First-principles data

trigonal Zr3S3Se2Te (P3m1) was studied in optB88-vdW (remark: doubtful: it includes the strain energy of another functional's geometry), where its formation energy equals -1.57 eV per atom.
Within PBEsol, Sr2ScO3Cl (P4/nmm) is found to have a lowest optical phonon at the zone centre (negative if imaginary) of 49.65 cm⁻¹, a mean electronic relative permittivity of 3.913, a long-wavelength refractive index (mean over directions) of 1.978 and a birefringence (extraordinary less ordinary index) of -0.010.
Within PBEsol, rhombohedral BaAgIn2 (R3m) is found to have a density of states within about 0.2 eV of the Fermi level of 0.504 states/eV per atom, a mean Fermi velocity of 5.617 10⁵ m/s, a shear modulus (Hill average) of 17.89 GPa, a Young's modulus (Hill average) of 46.78 GPa, an elastic constant C11 of 76.41 GPa and an elastic constant C12 of 38.41 GPa.
WSi5C6 (P3m1) was studied in r2SCAN, where its lowest optical phonon at the zone centre (negative if imaginary) equals 81.60 cm⁻¹.